Crystal  System  Theory  Remark  Result
clean Cu(111)  ordered monolayer of the carboxylic acid C11H5F17O2 (R-COOH → RCOO* + ½ H2, R = 1H,1H,2H,2H-perfluorodecyl), 2.6 molecules per nm², 1 per cell  rev-vdW-DF2  -  N_gauche in the tails 0 per cell; average number of bonds between adsorbate and surface, Nb 2 per molecule; average O–Cu bond length (molecule–surface) 2.00 Å
unmodified HfO2(-111) in the monoclinic phase  ordered monolayer of the phosphonic acid C11H25O3P (R-PO(OH)2 → RPO3H* + H*, R = undecyl, H* on a surface anion), 2.29 molecules per nm², 1 per cell  rev-vdW-DF2  protons moved, so the layer isn't quite the equation's product  N_gauche in the tails 0 per cell; average number of bonds between adsorbate and surface, Nb 3 per molecule; average O–Hf bond length (molecule–surface) 2.16 Å